Calculations on the gas-phase reaction HfCp2Cl2 + cyclo[NHSiH2NHSiH2] → Hf(NHSiH2NHSiH2(cyclo[CHCHCHCHCH]))CpCl2 (second reactant: a molecular model of a silazane ring of two Si; surface modeled: silicon nitride) with ωB97X-D3(BJ) yield a Hf-C distance (reacting bond in the first reactant) of 2.48 Å, a Hf-C Mayer bond order (reacting bond in the first reactant) of 1.80 and a Hirshfeld charge on the Hf in the first reactant of 0.51 e. With ωB97X-D3(BJ), we obtain for the transition state of the gas-phase reaction Hf(CH3O)3Cp + cyclo[OSiH2OSiH2OSiH2] → Hf(OSiH2OSiH2OSiH2(cyclo[CHCHCHCHCH]))(CH3O)3 (singlet path; second reactant: a molecular model of a siloxane ring of three Si; surface modeled: silica) a Hf-C distance (breaking bond) of 2.55 Å, a Hf-C Mayer bond order (breaking bond) of 0.57, a Si-O distance (breaking bond) of 1.87 Å, a Si-O Mayer bond order (breaking bond) of 0.65, a Hf-O distance (forming bond) of 2.14 Å and a Hf-O Mayer bond order (forming bond) of 0.50. Calculations on the reactant complex of the gas-phase reaction HfCpCl3 + HOSiH2OSiH2OH → Hf(OSiH2OSiH2OH)Cl3 + CpH (singlet; path: direct proton transfer from the second OH; second reactant: a molecular model of a pair of neighbouring silanols; surface modeled: silica) with ωB97X-D3(BJ) yield a Hf-C distance (bond that the reaction breaks) of 2.48 Å, a Hf-C Mayer bond order (bond that the reaction breaks) of 1.92, a H-O distance (bond that the reaction breaks) of 0.97 Å, a Hf-O distance (bond that the reaction forms) of 2.35 Å, a Hf-O Mayer bond order (bond that the reaction forms) of 0.34 and a H-C distance (bond that the reaction forms) of 3.16 Å. Calculations on the reactant complex of the gas-phase reaction Hf(CH3)2Cp2 + HOSiH2OSiH2OH → Hf(OSiH2OSiH2OH)(CH3)Cp2 + CH4 (singlet; path: proton relay through the neighboring OH; second reactant: a molecular model of a pair of neighbouring silanols; surface modeled: silica) with ωB97X-D3(BJ) yield a Hf-C distance (bond that the reaction breaks) of 2.28 Å, a Hf-C Mayer bond order (bond that the reaction breaks) of 1.04, a H-O distance (shorter bond that the reaction breaks) of 0.96 Å, a H-O Mayer bond order (shorter bond that the reaction breaks) of 0.89, a H-O distance (longer bond that the reaction breaks) of 0.97 Å and a H-O Mayer bond order (longer bond that the reaction breaks) of 0.92. Calculations on an intermediate of the gas-phase reaction Hf(N(CH3)2)3Cp + HOSiH2OSiH2OH → Hf(OSiH2OSiH2OH)(N(CH3)2)3 + CpH (singlet, whose only reacting bonds are the old H-O and the new Hf-O and the new H-C, off the path; path: proton relay through the neighboring OH; second reactant: a molecular model of a pair of neighbouring silanols; surface modeled: silica) with ωB97X-D3(BJ) yield a Hf-C distance (bond that the reaction breaks) of 4.17 Å, a Hf-C Mayer bond order (bond that the reaction breaks) of 0.00, a H-O distance (shorter bond that the reaction breaks) of 0.98 Å, a H-O Mayer bond order (shorter bond that the reaction breaks) of 0.84, a H-O distance (longer bond that the reaction breaks) of 2.37 Å and a H-O Mayer bond order (longer bond that the reaction breaks) of 0.00. Calculations on the gas-phase reaction Hf(CH3)2Cp2 + Si(OH)(CH3)(OSiH3)2 → Hf(OSi(CH3)(OSiH3)2)(CH3)2Cp + CpH (second reactant: a molecular model of a silanol beside a methyl; surface modeled: a low-k organosilicate) with ωB97X-D3(BJ) yield a Hf-C distance (reacting bond in the first reactant) of 2.50 Å, a Hf-C Mayer bond order (reacting bond in the first reactant) of 1.67, a Hirshfeld charge on the Hf in the first reactant of 0.53 e, a H-O distance (reacting bond in the second reactant) of 0.96 Å and a H-O Mayer bond order (reacting bond in the second reactant) of 0.93. Calculations on the gas-phase reaction Hf(CH3O)(MeCp)2(CH3) + C6H5OH → Hf(OC6H5)(CH3O)(MeCp)(CH3) + MeCpH (second reactant: a molecular model of a phenolic hydroxyl; surface modeled: an oxidised carbon mask, or a resist; MeCpH: 1-methylcyclopentadiene) with ωB97X-D3(BJ) yield a Hf-C distance (reacting bond in the first reactant) of 2.50 Å, a Hf-C Mayer bond order (reacting bond in the first reactant) of 1.63, a Hirshfeld charge on the Hf in the first reactant of 0.56 e, a H-O distance (reacting bond in the second reactant) of 0.96 Å and a H-O Mayer bond order (reacting bond in the second reactant) of 0.96. Calculations on the reactant complex of the gas-phase reaction HfCpCl3 + Si(NH2)(OSiH3)3 → Hf(NH2)Cl3 + Si(OSiH3)3(cyclo[CHCHCHCHCH]) (singlet; second reactant: a molecular model of an amino group on oxide; surface modeled: silicon oxynitride) with ωB97X-D3(BJ) yield a Hf-C distance (bond that the reaction breaks) of 2.46 Å, a Hf-C Mayer bond order (bond that the reaction breaks) of 1.88, a Si-N distance (bond that the reaction breaks) of 1.77 Å, a Si-N Mayer bond order (bond that the reaction breaks) of 1.01, a Hf-N distance (bond that the reaction forms) of 2.38 Å and a Hf-N Mayer bond order (bond that the reaction forms) of 0.43. With ωB97X-D3(BJ), we obtain for the transition state of the gas-phase reaction HfCpCl3 + Si(NH2)(OSiH3)3 → Hf(NH2)Cl3 + Si(OSiH3)3(cyclo[CHCHCHCHCH]) (singlet path; second reactant: a molecular model of an amino group on oxide; surface modeled: silicon oxynitride) (remark: another of the model's groups binds in the highest saddle, which may lie too low) a Hf-C distance (breaking bond) of 2.52 Å, a Hf-C Mayer bond order (breaking bond) of 0.62, a Si-N distance (breaking bond) of 1.82 Å, a Si-N Mayer bond order (breaking bond) of 1.01, a Hf-N distance (forming bond) of 2.24 Å and a Hf-N Mayer bond order (forming bond) of 0.63. With ωB97X-D3(BJ), we obtain for the transition state of the gas-phase reaction Hf(CH3O)(MeCp)2(CH3) + cyclo[OSiH2OSiH2] → Hf(OSiH2OSiH2CH3)(CH3O)(MeCp)2 (singlet path; second reactant: a molecular model of a siloxane ring of two Si; surface modeled: silica) a Hf-C distance (breaking bond) of 2.34 Å, a Hf-C Mayer bond order (breaking bond) of 0.88, a Si-O distance (breaking bond) of 1.70 Å, a Si-O Mayer bond order (breaking bond) of 0.88, a Hf-O distance (forming bond) of 2.46 Å and a Hf-O Mayer bond order (forming bond) of 0.17. Calculations on gaseous HfMe3⁻ (singlet, anion of: trimethylhafnium) with ωB97X-D3(BJ) yield a Hf-C distance (center to ligand) of 2.244 Å, a smallest C-Hf-C angle of 118 degrees and a largest C-Hf-C angle of 119 degrees. Calculations on gaseous HfPh(NMe2)3 with PBE0-D3(BJ) yield a Hf-C distance (centre to ligand) of 2.244 Å, a Hf-N distance (centre to ligand) of 2.018 Å, an intrinsic atomic orbital charge on the central Hf of 1.34 e and a Bader charge on the central Hf of 2.39 e. With ωB97X-D3(BJ), we obtain for the reactant complex of the gas-phase reaction HfCpCl3 + cyclo[NHSiH2NHSiH2] → Hf(cyclo[NSiH2NHSiH2])Cl3 + CpH (singlet; second reactant: a molecular model of a silazane ring of two Si; surface modeled: silicon nitride) a Hf-C distance (bond that the reaction breaks) of 2.46 Å, a Hf-C Mayer bond order (bond that the reaction breaks) of 1.87, a H-N distance (bond that the reaction breaks) of 1.01 Å, a H-N Mayer bond order (bond that the reaction breaks) of 0.89, a Hf-N distance (bond that the reaction forms) of 2.34 Å and a Hf-N Mayer bond order (bond that the reaction forms) of 0.41. With ωB97X-D3(BJ), we obtain for the transition state of the gas-phase reaction Hf(CH3O)3Cp + SiH3NHSiH3 → Hf(N(SiH3)2)(CH3O)3 + CpH (singlet path; second reactant: a molecular model of an imide bridge; surface modeled: silicon nitride) a Hf-C distance (breaking bond) of 2.65 Å, a Hf-C Mayer bond order (breaking bond) of 0.51, a H-N distance (breaking bond) of 1.41 Å, a H-N Mayer bond order (breaking bond) of 0.27, a Hf-N distance (forming bond) of 2.21 Å and a Hf-N Mayer bond order (forming bond) of 0.58. With ωB97X-D3(BJ), we obtain for the reactant complex of the gas-phase reaction Hf(CH3)2Cp2 + Si(OH)2(OSiH3)2 → Hf(OSi(OH)(OSiH3)2)(CH3)Cp2 + CH4 (singlet; second reactant: a molecular model of a geminal silanol; surface modeled: silica) a Hf-C distance (bond that the reaction breaks) of 2.27 Å, a Hf-C Mayer bond order (bond that the reaction breaks) of 1.01, a H-O distance (bond that the reaction breaks) of 0.97 Å, a H-O Mayer bond order (bond that the reaction breaks) of 0.88, a Hf-O distance (bond that the reaction forms) of 4.10 Å and a Hf-O Mayer bond order (bond that the reaction forms) of 0.00. Calculations on gaseous Hf(tBu)Cl3 (name: (tert-butyl)trichlorohafnium) with ωB97X-D3(BJ) yield a Hf-C distance (center to ligand) of 2.170 Å, a Hf-Cl distance (center to ligand) of 2.335 Å, a C-Hf-Cl angle of 105 degrees and a Cl-Hf-Cl angle of 113 degrees.